Relaxed structures from a DFT study of W on Ga's site near the interface of amorphous HfO2 on amorphous InGa3Zn2O8

They can include metastable forms and reference structures, such as a clean host or a free molecule. Learned potentials proposed many of the starting structures, and made any amorphous part.

A periodic cell (Ga59Hf80In20O320WZn40, charge +2, net moment 1 μB), relaxed in HSE06:
520
Lattice="11 11 0 -11 11 0 0 0 25.96" pbc="T T T"
O -4.707 8.271 0.008
O 6.303 8.393 0.01
Ga 0.915 4.915 0.134
Ga 0.852 15.809 0.154
O 0.599 1.356 0.401
Ga -9.208 9.351 0.55
O 0.896 12.288 0.501
O 0.701 7.917 0.626
O 4.652 11.002 0.624
O 4.41 16.834 0.63
O 4.52 5.717 0.744
O -6.767 11.013 0.658
O 0.52 19.042 0.827
O -7.55 8.502 0.873
W 1.897 9.383 0.943
Zn 4.79 12.963 0.867
O -0.733 16.804 0.946
O -0.789 5.93 0.988
O 3.59 8.337 0.964
Zn -6.305 12.919 0.951
In -1.24 2.458 1.112
In -1.209 13.398 1.179
O -3.546 10.038 1.284
O 7.663 10.02 1.364
Zn -3.826 11.953 1.648
O 1.811 16.469 1.644
O 1.829 5.5 1.691
Zn 7.326 11.911 1.734
O -3.828 16.855 1.696
O -3.88 5.752 1.797
Zn -4.06 7.845 1.817
Zn 7.1 7.954 1.75
In 9.765 9.816 1.825
In -1.589 9.861 1.895
O 0.43 10.186 1.911
O -9.971 10.354 1.952
Zn -5.326 15.573 2.046
Ga -6.528 9.805 2.087
Ga 4.593 9.835 2.077
Ga -9.63 12.276 2.15
O -4.836 13.644 2.128
Ga 0.5 6.737 2.223
Ga 1.589 12.313 2.238
O -7.887 13.016 2.181
O 3.266 13.163 2.161
Ga 0.533 17.752 2.243
In 3.52 17.74 2.35
O -1.982 18.786 2.319
O 0.545 3.009 2.432
O -2.127 7.846 2.407
O 2.782 10.329 2.45
O 6.11 13.379 2.353
O -2.161 3.73 2.535
Ga -2.103 5.624 2.533
In 3.519 6.714 2.507
O 9.361 11.865 2.543
O 0.591 13.976 2.461
Ga -2.114 16.608 2.508
O -1.829 11.912 2.566
O -2.093 14.734 2.564
Zn 2.587 3.812 2.713
Zn 2.638 14.929 2.662
Zn 6.053 15.342 2.731
O 1.661 8.046 2.894
O -5.818 8.089 2.868
O 5.168 8.14 2.965
O -5.293 11.097 3.015
O 1.78 18.798 3.108
O 5.563 10.916 3.259
O 4.196 4.857 3.391
O 4.28 15.93 3.402
O -7.675 10.162 3.486
O -0.382 5.805 3.556
Zn 4.623 12.644 3.561
Zn -3.476 13.886 3.596
O -0.414 16.827 3.558
Ga -9.466 9.586 3.714
Zn -6.983 12.027 3.709
Ga 1.09 9.675 3.763
Ga 0.147 4.067 3.91
Ga 0.167 15.094 3.9
O 1.149 11.68 4.04
O -0.646 20.569 3.95
O -9.824 11.766 4.1
Zn 8.157 13.821 4.078
O -0.845 9.681 4.151
O -2.776 6.031 4.32
O -2.849 17.059 4.274
Ga -4.321 10.688 4.49
In 10.14 11.637 4.548
O 1.912 15.301 4.541
In -1.84 18.874 4.479
O 1.853 4.138 4.612
In -2.083 7.978 4.571
Ga 6.789 10.647 4.553
In -0.975 11.875 4.561
Ga -5.655 7.898 4.734
Ga 5.626 7.947 4.738
O -3.998 8.916 4.71
O 7.238 8.902 4.715
O 3.2 6.793 4.809
O 6.581 14.672 4.86
O 3.483 17.929 4.921
O -0.93 3.017 5.026
O -3.024 11.965 5.006
O 8.076 11.963 5.017
O -0.739 13.989 5.056
O -4.412 14.574 5.075
Ga 3.395 4.995 5.178
O 3.784 12.976 5.215
Ga 3.46 16.089 5.162
O -7.306 12.977 5.29
O 1.614 9.298 5.509
Ga -3.803 16.194 5.54
Ga -3.796 5.233 5.574
O 1.594 20.265 5.575
O 5.828 6.423 5.673
O -5.083 6.486 5.73
O -5.178 11.243 6.018
In -9.07 12.257 6.027
In 1.992 12.257 5.954
Ga 2.734 7.989 6.075
O 5.943 11.202 6.071
O 4.557 8.68 6.238
Zn -5.915 13.907 6.182
Zn 5.091 13.954 6.204
Ga 2.748 19.026 6.176
O -6.454 8.699 6.39
O -1.271 7.888 6.47
O -1.234 18.857 6.455
O -0.186 0.288 6.574
O -0.166 11.354 6.556
Zn -0.002 9.339 6.669
Zn 0.042 20.27 6.736
Ga -0.59 3.387 6.824
O 4.069 4.531 6.84
Ga -3.593 12.057 6.812
Ga -0.51 14.385 6.834
O 4.105 15.56 6.824
Ga 7.479 12.06 6.877
Ga 4.749 10.325 7.128
Ga -6.281 10.376 7.164
O 1.145 13.661 7.247
O 1.016 2.624 7.301
O -0.468 5.13 7.304
O -3.046 5.156 7.261
O 3.037 10.984 7.333
O -0.46 16.126 7.333
O -3.071 16.19 7.253
Zn 5.657 7.161 7.411
Zn -5.342 7.257 7.439
O -8.001 10.995 7.401
O 6.354 13.365 7.543
O -1.91 2.283 7.604
Ga -1.879 6.606 7.639
O -4.665 13.331 7.59
O -1.863 13.332 7.612
Ga -1.883 17.598 7.631
O 2.041 7.449 7.685
O 2.013 18.451 7.747
O -2.679 10.744 7.796
O 8.341 10.716 7.836
O -3.583 7.633 8.233
O 7.399 7.633 8.203
Ga -1.075 11.637 8.208
Ga 9.956 11.587 8.243
Zn 0.919 5.91 8.274
Zn 0.908 16.905 8.327
O 0.399 9.809 8.642
O -5.204 10.397 8.631
O 5.784 10.374 8.622
In -3.295 3.615 8.71
In -3.291 14.609 8.684
O 0.38 20.825 8.691
Ga 4.193 4.667 8.777
Ga 4.21 15.69 8.783
O -6.458 6.667 8.899
O 4.541 6.665 8.886
Ga -3.539 9.4 8.87
Ga 7.446 9.377 8.877
Ga -8.811 10.341 8.926
Ga 2.193 10.346 8.864
Zn 1.761 2.659 9.012
Zn 1.789 13.654 8.995
O -7.247 13.874 9.143
O 3.788 13.887 9.125
O -0.794 6.89 9.216
Zn -5.531 12.582 9.211
Zn 5.454 12.592 9.183
O -0.81 17.895 9.229
Ga 2.849 7.405 9.427
O 3.46 9.192 9.536
O -4.994 15.638 9.536
Ga 2.853 18.397 9.471
O 2.372 5.471 9.577
O -7.541 9.187 9.583
O 6.017 15.646 9.555
O 2.38 16.468 9.606
O 1.946 11.783 9.931
Ga -0.267 8.697 10.014
O -9.07 11.787 9.975
O -1.091 11.978 10.041
Ga -0.284 19.685 10.046
O -2.045 9.309 10.131
O 8.942 9.303 10.147
O 9.907 11.988 10.057
O -3.814 13.064 10.107
O 7.174 13.052 10.084
In -4.679 6.639 10.215
In 6.307 6.623 10.213
O -2.131 4.162 10.451
O -4.568 8.825 10.484
O 6.42 8.81 10.483
O -2.136 15.159 10.451
O 1.352 7.838 10.587
O 1.34 18.833 10.613
Ga -1.439 5.872 10.691
Ga -6.12 9.899 10.671
Ga 4.866 9.893 10.652
O 4.808 11.714 10.744
O 1.142 14.141 10.742
Ga -1.45 16.862 10.699
O 1.127 3.156 10.754
O -6.191 11.718 10.77
Ga -2.682 11.943 11.025
Ga 8.302 11.934 11.016
Zn 0.5 11.447 11.133
O -2.852 6.853 11.176
Zn -10.514 11.441 11.164
In -7.707 13.004 11.21
In 3.295 12.996 11.202
O -2.866 17.846 11.177
Ga 1.848 4.819 11.392
Ga 1.846 15.797 11.411
Zn -3.739 14.476 11.589
Zn 7.259 14.477 11.583
O 3.536 4.026 11.678
O -0.016 5.324 11.685
Ga -3.041 8.809 11.686
Ga 7.941 8.8 11.691
O 3.539 15.013 11.684
O -0.023 16.309 11.695
O 0.103 9.601 11.843
O -5.925 6.669 11.874
O 5.074 6.668 11.879
O 0.089 20.593 11.864
In -0.703 3.142 12.04
In -0.701 14.14 12.05
O -3.292 10.686 12.213
O 7.677 10.685 12.203
O -6.467 9.381 12.378
O 4.524 9.38 12.365
Ga 4.721 5.051 12.541
Ga 1.144 8.036 12.486
O -2.622 13.101 12.516
O 8.372 13.098 12.495
Ga 4.72 16.052 12.535
Ga 1.137 19.025 12.506
O -0.011 1.29 12.835
O 2.112 6.319 12.809
O 0.001 12.286 12.815
O 2.108 17.309 12.827
O -8.192 11.948 12.922
O 2.807 11.934 12.907
O -4.772 15.124 12.986
O 6.22 15.111 12.976
Zn -5.307 8.061 13.186
Zn 5.688 8.066 13.184
O 1.277 3.714 13.338
O 1.279 14.703 13.338
O -0.404 7.405 13.388
O -3.402 8.241 13.365
O 7.596 8.24 13.376
O -0.407 18.391 13.407
Zn -0.608 10.415 13.465
Zn 10.387 10.408 13.48
Zn -7.544 10.22 13.617
Zn 3.455 10.214 13.617
O -1.291 4.206 13.799
O -1.286 15.194 13.824
Hf 0.259 5.523 13.862
Hf 0.259 16.509 13.882
O 2.116 8.614 14.047
Hf 1.567 1.94 14.111
Hf -3.568 11.798 14.107
Hf 7.421 11.794 14.088
Hf 1.579 12.921 14.113
O 2.112 19.61 14.055
O 4.297 5.237 14.381
O 4.297 16.236 14.377
Zn -2.08 7.446 14.515
Zn -2.073 18.461 14.535
Hf 3.186 6.928 14.704
O -2.059 10.677 14.742
O 8.928 10.676 14.733
O -5.255 13.031 14.719
O 5.746 13.012 14.712
Hf 3.182 17.918 14.714
O -6.082 7.936 14.962
O 4.928 7.935 14.966
Hf 5.735 15.004 15.043
O -10.474 10.786 15.071
O 0.544 10.786 15.052
Hf -5.259 15.019 15.055
O -4.877 10.618 15.269
O 6.138 10.604 15.27
O 8.484 13.131 15.327
O 1.667 5.684 15.357
O -2.506 13.123 15.362
O 1.664 16.673 15.379
O -7.702 10.583 15.514
O 3.303 10.578 15.52
O 3.06 13.436 15.483
O -7.964 13.451 15.496
O -3.673 5.046 15.581
O -0.921 5.948 15.6
O -3.668 16.051 15.62
O -0.915 16.941 15.627
O 0.412 2.185 15.771
Hf -1.867 4.087 15.795
O 0.437 13.164 15.78
Hf -1.86 15.084 15.823
O -3.055 7.878 16.14
Hf -1.039 11.836 16.128
Hf 9.941 11.846 16.11
Hf -6.411 11.993 16.097
Hf 4.622 11.966 16.112
Hf -9.421 9.453 16.152
Hf 1.583 9.46 16.155
O -3.024 18.892 16.163
Hf 6.181 8.844 16.423
Hf -4.839 8.85 16.418
O 2.72 7.681 16.593
O 2.713 18.678 16.601
O 0.005 8.102 16.691
O 0 19.108 16.726
O -0.042 4.129 17.049
O -5.595 14.947 17.042
O 5.424 14.946 17.03
Hf 0.683 6.201 17.064
Hf 1.856 13.991 17.142
O -0.042 15.09 17.062
Hf 0.675 17.192 17.09
Hf 1.824 2.993 17.152
O -5.52 7.176 17.548
O -0.873 10.361 17.503
O 10.08 10.392 17.523
O 5.501 7.165 17.552
O -5.089 12.202 17.61
O 5.973 12.191 17.611
O -2.55 4.291 17.708
Hf -1.866 8.489 17.707
O -2.547 15.23 17.738
Hf -4.15 5.621 17.8
Hf -4.14 16.587 17.817
Hf -1.86 19.487 17.759
O -1.476 1.861 17.875
O -6.065 9.686 17.931
O -3.515 9.694 17.872
O 4.944 9.695 17.904
O 7.484 9.669 17.919
O -8.858 10.117 17.88
O 2.144 10.1 17.904
O -1.459 12.768 17.931
O -7.532 12.873 17.884
O 3.53 12.863 17.867
O 2.172 4.829 18.013
O 2.18 15.82 18.012
Hf -7.323 8.054 18.438
Hf 3.717 8.059 18.418
O 1.021 1.803 18.577
O 1.112 12.82 18.58
O -2.748 6.86 18.669
O -2.751 17.812 18.688
Hf -5.753 13.837 18.805
Hf 5.303 13.829 18.785
Hf -0.941 3.678 18.893
O -0.234 5.787 18.91
Hf -0.921 14.579 18.913
O -0.236 16.71 18.924
O 1.682 7.513 18.97
O 1.649 18.482 18.98
Hf -4.663 10.911 19.172
Hf 6.425 10.923 19.215
Hf 10.071 11.463 19.248
Hf -0.993 11.316 19.303
Hf -8.374 11.508 19.317
Hf 2.676 11.516 19.298
O -4.911 15.735 19.445
O 6.084 15.757 19.415
O -0.848 8.488 19.52
O -0.873 19.383 19.56
O 3.843 6.438 19.67
O 3.829 17.431 19.669
O -4.131 13.089 19.8
O 6.933 13.091 19.795
Hf 1.781 5.628 19.917
Hf 1.768 16.588 19.916
O -6.423 11.939 19.989
O 4.643 11.924 19.978
O -7.791 9.398 20.087
O 3.276 9.393 20.082
O -10.246 10.766 20.148
O -2.753 10.789 20.101
O 8.383 10.801 20.126
O 0.779 10.795 20.194
O 0.714 3.931 20.344
O -2.144 4.564 20.25
O -2.116 15.463 20.292
Hf -1.541 6.542 20.43
O 4.199 14.423 20.412
O -6.85 14.456 20.423
O 0.735 14.848 20.365
Hf -1.539 17.454 20.438
O -1.164 2.12 20.474
Hf 1.02 8.774 20.455
O -1.101 12.995 20.468
Hf 0.948 19.755 20.5
O -4.963 9.722 20.9
O 6.17 9.722 20.918
O -8.691 12.622 21.142
Hf 4.729 5.327 21.184
O 2.401 12.551 21.173
Hf 4.726 16.312 21.168
O 0.417 6.859 21.256
O -3.001 7.681 21.293
Hf -3.448 14.261 21.271
Hf 7.638 14.268 21.259
O 0.396 17.754 21.263
O -2.903 18.666 21.351
Hf 0.589 13.217 21.521
Hf 0.523 2.341 21.564
O 2.648 16.562 21.733
O 2.641 5.646 21.757
Hf 4.399 9.048 21.846
Hf -3.06 9.617 21.773
Hf 8.144 9.615 21.809
Hf -6.7 9.03 21.867
O -0.929 9.574 21.863
O -0.691 20.467 21.943
O -4.37 4.895 21.966
O -5.751 7.166 22.024
O 5.295 7.184 22.023
Hf -6.827 13.005 21.974
Hf 4.264 12.999 21.956
O -4.379 15.915 21.987
O 2.243 19.416 22.148
O 2.283 8.497 22.158
O -1.855 5.749 22.449
O -6.831 10.967 22.515
O 4.322 10.966 22.518
O -4.814 13.148 22.509
O 6.268 13.164 22.49
O -1.876 16.668 22.526
Hf -3.781 6.64 22.93
O -2.322 13.751 22.897
O 4.222 14.921 22.891
O -6.792 14.971 22.878
O -2.285 2.868 22.95
Hf -3.751 17.672 22.957
Hf 1.594 17.731 23.05
Hf 1.631 6.835 23.066
O 0.484 14.357 23.148
O 0.455 3.513 23.168
O 0.408 0.963 23.252
O 0.463 11.812 23.359
O -3.875 8.658 23.483
O 7.189 8.727 23.473
O 8.727 10.727 23.513
O -2.541 10.797 23.482
Hf -0.598 10.169 23.664
Hf -1.314 15.268 23.828
Hf -0.286 21.14 23.754
Hf -1.363 4.457 23.905
O 0.213 8.291 23.896
O 4.303 8.924 24.016
O -6.766 8.96 24.007
O -7.876 12.732 24.031
O 0.313 19.164 23.981
O 3.206 12.611 24.124
O 3.099 17.347 24.323
O -5.212 5.933 24.446
O 3.101 6.373 24.407
Hf -3.884 13.172 24.384
Hf 7.183 13.231 24.374
O 0.311 5.854 24.513
O 5.792 5.934 24.469
Hf -7.132 10.882 24.549
O 0.279 16.732 24.503
Hf 4.181 10.866 24.551
O 6.205 11.319 24.577
Hf 1.234 2.215 24.68
O -2.52 6.483 24.726
O -4.989 11.325 24.713
Hf 1.333 13.13 24.719
Hf 4.147 4.467 24.755
Hf 4.149 15.498 24.763
O -2.585 17.704 24.773
O -9.146 10.292 24.947
O -2.97 14.943 24.977
O -2.959 3.943 25.088
Hf -3.643 9.895 25.134
Hf 7.551 9.92 25.143
Hf -6.403 7.446 25.301
Hf 4.659 7.421 25.333
O 2.204 10.14 25.343
Hf -0.86 7.405 25.362
O -5.578 14.004 25.384
O 5.477 14.032 25.367
O 2.338 14.822 25.441
Hf -0.818 18.324 25.4
O 2.338 3.84 25.475
O -1.563 9.369 25.494
O -0.316 3.576 25.572
O -0.31 14.395 25.563
O -1.381 20.416 25.552
Zn -3.76 16.47 25.793
Zn -3.884 5.441 25.866
O -2.757 12.35 25.911
O 8.236 12.346 25.93
